A C atom (in C3H9Si; bonded to 3 H and Si; one of 3 alike) of the adsorbed product of the step Si-H* + SiMe3(NMe2) → Si-SiMe3* + HNMe2 on Si(110), with one H on each top Si atom (coverage 0.80 per nm²) was studied in PBEsol ΔSCF on r2SCAN+rVV10 geometries (remark: not checked against measurements; the product may have lower forms), where its C 1s binding energy shift vs. C bound to 3 H and Si in gas-phase DMATMS equals -1.02 eV.
a freestanding (100)-oriented ZrO2 thin film 8 cation layers thick, cut from the ferroelectric orthorhombic Pca2_1 phase (c as the polar axis, uptake of 2 H2O per surface in a 26 Å² cell) was studied in r2SCAN+rVV10 (remark: not checked against measurements), where its CN_eff (cation layer 1 from the surface, two-face average) equals 6.5, its CN_eff (cation layer 2 from the surface, two-face average) equals 6.6, its CN_eff (cation layer 3 from the surface, two-face average) equals 6.7 and its CN_eff (cation layer 4 from the surface, two-face average) equals 6.7.
Within optB88-vdW//r2SCAN+rVV10, bis(ethylcyclopentadienyl)ruthenium adsorbed on a full inhibitor layer of aniline (bound by aniline → C6H6N* + ½ H2; 2.0 per nm²) on clean tungsten (110) surface (1.48 nm² supercell) (remark: not checked against measurements) is found to have an energy change on adsorption of the intact molecule (negative if bound) of -1.21 eV.
a RuAl/Hf0.5Zr0.5O2/RuAl capacitor (polar Pca2_1 (001) film, (110) electrodes, short-circuited) (8 cation planes thick, ordered alloy, CsCl-type RuAl strained to fit the film, abrupt single-domain model, polarization counted from cubic fluorite, polarized from bottom to top, with one O moved from the film's outermost layer into the electrode at the top interface, one per 79 Å², neutral cell, planes counted from the interface that the polarization points away from) was studied in r2SCAN+rVV10 (remark: not checked against measurements), where its local density of states at the Fermi energy in cation plane 1 equals 0.072 per eV per cation, its local density of states at the Fermi energy in cation plane 2 equals 0.0035 per eV per cation, its local density of states at the Fermi energy in cation plane 3 equals 0.00028 per eV per cation, its local density of states at the Fermi energy in cation plane 4 equals 2.2e-05 per eV per cation, its local density of states at the Fermi energy in cation plane 5 equals 3.3e-05 per eV per cation and its local density of states at the Fermi energy in cation plane 6 equals 0.00046 per eV per cation.
the gas-phase ion-pair formation e⁻ + TMDSO → CH3SiHOSiH(CH3)2⁺ (rearranged) + CH3⁻ + e⁻ (parent molecule: 1,1,3,3-tetramethyldisiloxane) was studied in r2SCAN-D4//ωB97X-D3(BJ) (remark: not checked against measurements), where its thermochemical reaction threshold ΔE(0 K) equals 9.98 eV.
Within r2SCAN-D4//PBE0-D3(BJ), the gas-phase reaction Pt(MeCp)HMe2 → Pt(MeCp)Me + CH4 (remark: not checked against measurements; a ground state's spin is unsure) is found to have a reaction enthalpy at 298 K of 101.1 kJ mol⁻¹.
Rb2Zn5Sb4 in Cmcm (r2SCAN-optimized geometry with lattice parameters b < a < c) was studied in DFT-r2SCAN (remark: without dispersion, so weakly bound layers or chains may lie too far apart; its Fermi surface is small, so slight doping could change this greatly; it has a gap, or nearly one, in some functional, so may be no metal), where its Sharvin conductance per unit area through the (111) plane equals 0.0118 ×10¹⁵ S/m².
Zn in an interstitial position in 2H-WS2 was studied in r2SCAN+rVV10 with HSE06 band edges (remark: a lower state may be missing), where its (+2/+1) CTL above the VBM equals 0.51 eV, its (+2/+1) CTL below the CBM equals 1.07 eV, its (+1/0) CTL above the VBM equals 0.87 eV and its (+1/0) CTL below the CBM equals 0.71 eV.
Within r2SCAN+rVV10, the reaction O-H* + MoOF4 → O-MoF4(OH)* on a-HfO2 with a surface OH coverage of 6.7 per nm² (1.19 nm² supercell) (remark: this method missed its lab check on barriers; a higher saddle may lie on the way; one patch of a glass that a learned potential made; other bonds change too; the saddle may be that of another motion) is found to have a transition-state energy relative to the separated reactants of -0.99 eV.
ligand dissociation (Al(N(CH3)2)3Cl* → Al(N(CH3)2)2Cl* + N(CH3)2*) on the Al/Ir termination of IrAl(110) was studied in harmonic transition-state theory on RPBE//rev-vdW-DF2 (remark: DFT didn't follow the whole path), where its log10(k_f/s⁻¹) at 200 °C equals 7.7, its log10(k_f/s⁻¹) at 300 °C equals 8.6, its log10(k_f/s⁻¹) at 400 °C equals 9.2 and its log10 of the reverse rate coefficient in s⁻¹ per surface site at 300 °C, for unit coverages of the reacting species equals 0.4.
Within DFT-r2SCAN, a free-standing 0.76 nm thick (111) film of RuSi in Pm-3m (9 atomic layers, both faces Si-terminated) (remark: not checked against measurements) is found to have an E − E_bulk per atom (0 K, μ of excess atoms set to that of diamond-cubic Si) of 0.333 eV/atom and a surface energy per nominal area at 0 K (excess atoms referenced to diamond-cubic Si) of 1.63 J/m^2.
A Cl atom (bonded to W, and to Ru of the surface; Cl-W 2.32 Å, Cl-surface Ru 2.41 Å) of intact adsorbed WOCl4 on clean RuAl(110) slab (1.00 nm⁻² coverage) was studied in PBEsol ΔSCF on r2SCAN+rVV10 geometries (remark: its lab check passed, but had no case like this; at best metastable, as a reacted form is lower), where its Cl 2p3/2 BE (vs. E_F, one-point calibration to experiment) equals 199.29 eV.
CH3I adsorbed on Si-terminated MnP-type RhSi(011) (axes b < a < c) was studied in detailed balance with unit sticking on r2SCAN+rVV10//rev-vdW-DF2 (remark: the same calculation in rev-vdW-DF2 missed its lab check on binding energies), where its common logarithm of the desorption rate coefficient k_des in s⁻¹ at 200 °C equals 7.7, its common logarithm of the desorption rate coefficient k_des in s⁻¹ at 300 °C equals 8.9 and its common logarithm of the desorption rate coefficient k_des in s⁻¹ at 400 °C equals 9.7.
the aqueous cleavage of the Ge-H bond of Ge(GeH3)2(SiH3)-H (a cluster model of SiGe) by OH⁻ (3 further explicit waters, etchant at 1 mol/L, direct path with no adduct) was studied in LC-ωPBE-D3(BJ)/SMD//B3LYP-D4 (remark: this method missed its lab check; no saddle was found, so a constrained structure stands in for it), where its ΔG(TS1) vs. separated reactants (Ge-O forms, Ge-H breaks, 25 °C) equals 132.0 kJ mol⁻¹.
Within ωB97M-V//PBE0-D3(BJ), the gas-phase reaction Sn(OiPr)2 → Sn(OH)(OiPr) + propene (remark: not checked against measurements) is found to have a reaction enthalpy at 298 K of 58.6 kJ mol⁻¹, a ΔG (298 K, 1 bar) of 6 kJ mol⁻¹, a ΔG (500 K, 1 bar) of -32 kJ mol⁻¹ and a ΔG (700 K, 1 bar) of -70 kJ mol⁻¹.
Within PBE0-D3(BJ)//ωB97X-D3(BJ), dissociative electron capture by gaseous MoSCl2 to give MoCl2 + S⁻ (remark: not checked against measurements) is found to have a thermochemical reaction threshold ΔE(0 K) of 2.45 eV.
A Cl atom (bonded to Al; accepting 2 H bonds from O) of intact adsorbed AlMe2Cl on amorphous Al2O3 surface at a coverage of 7.2 OH per nm² (0.90 nm⁻² coverage) was studied in r2SCAN ΔSCF on r2SCAN+rVV10 geometries (remark: not checked against measurements; one small patch, and a learned potential made the glass; the surface is metastable, as it has a lower form; a bond of the surface opens), where its core-level Cl 2p3/2 binding-energy shift (relative to Cl bonded to Al in gaseous AlMe2Cl) equals -1.37 eV, its initial-state part of the Cl 2p3/2 shift (relative to Cl bonded to Al in gaseous AlMe2Cl) equals -0.24 eV and its final-state (screening) part of the Cl 2p3/2 shift (relative to Cl bonded to Al in gaseous AlMe2Cl) equals -1.13 eV.
the reaction RuO(PhEt)* → RuO* + PhEt* on Ru(10-15) (PhEt: ethylbenzene) was studied in harmonic transition-state theory on r2SCAN+rVV10//rev-vdW-DF2 (remark: the same calculation in rev-vdW-DF2 missed its lab check on barriers; the barrier may be too low, as DFT didn't follow the whole path), where its log10(k_f/s⁻¹) at 200 °C equals 9.9, its log10(k_f/s⁻¹) at 300 °C equals 10.5, its log10(k_f/s⁻¹) at 400 °C equals 10.8 and its log10 of the reverse rate coefficient in s⁻¹ per surface site at 300 °C, for unit coverages of the reacting species equals 6.6.
HfBe2 in P6/mmm (r2SCAN-relaxed structure) was studied in DFT-HSE06 (remark: the lattice has imaginary phonons at 295 K in one or more functionals), where its ρ₀λ product along a (constant mean free path approximation) equals 10.3 ×10⁻¹⁶ Ω m², its ρλ along the c axis at constant λ equals 7.40 ×10⁻¹⁶ Ω m² and its ratio λ/⟨σ⟩ of mean free path to direction-averaged conductivity (constant λ) equals 9.09 ×10⁻¹⁶ Ω m².
The etch step *IrF4 + *F → IrF5(g) (the Ir is an adatom, and takes F from the terrace) on F-covered Ir(111) (3.9 F atoms per nm² on the terrace) (1.02 nm² surface cell) was studied in rev-vdW-DF2//r2SCAN+rVV10 (remark: not checked against measurements), where its reaction energy to the adsorbed products, before desorption equals 0.28 eV and its reaction energy, final state the adsorbed product in its most stable form found equals 0.22 eV.
Within DFT-HSE06, Mg at the Si position complexed with O in an interstitial position in β-Si3N4 (lowest-energy structure taken separately for each charge) (remark: not checked against measurements) is found to have a formation energy relative to the unstrained crystal at -1.5% hydrostatic volume strain, charge -2, Fermi energy at the valence band edge of 268 meV, a formation energy relative to the unstrained crystal at +1.5% hydrostatic volume strain, charge -2, Fermi energy at the valence band edge of -272 meV, a formation enthalpy change of the defect in charge state -2 with -2% equibiaxial strain in the (001) plane, Fermi energy at the valence-band edge of 302 meV, a formation enthalpy change of the defect in charge state -2 with +2% equibiaxial strain in the (001) plane, Fermi energy at the valence-band edge of -366 meV, a change in defect formation energy at -1% strain under uniaxial stress along [100] for charge state -2, most favorable orientation, Fermi level at the VBM of -38 meV and a change in defect formation energy at +1% strain under uniaxial stress along [100] for charge state -2, most favorable orientation, Fermi level at the VBM of -139 meV.
A Ga atom (bonded to 5 O; 3.94 Å from the defect) at interstitial H (charge +1; as a hydroxyl; nearest metals In at 2.5 Å, Zn at 2.7 Å, In at 2.8 Å, Ga at 2.9 Å and In at 3.1 Å) in amorphous multicomponent oxide with In, Ga and Zn cations in a mole ratio of 2:1:2 was studied in HSE06 on r2SCAN geometries (remark: such values missed their lab check; a learned potential made the glass), where its ⁷¹Ga quadrupolar coupling constant C_Q equals 12.5 MHz.
Within PBE0-D3(BJ), the gas-phase reaction V(OMe)4 → V(OMe)3 + OMe (remark: not checked against measurements) is found to have a bond strength as the dissociation enthalpy at T = 298 K of 327.1 kJ mol⁻¹ and an entropy of reaction, ΔS_rxn (T = 298 K, P = 1 bar) of 191 J/(mol K).
Glide on (11-22) with slip vector 1/3[-1-123] in Hf in P6_3/mmc was studied in LDA on r2SCAN geometries (remark: not checked against measurements), where its unstable stacking fault energy γ_usf with in-plane relaxation also allowed equals 912 mJ/m².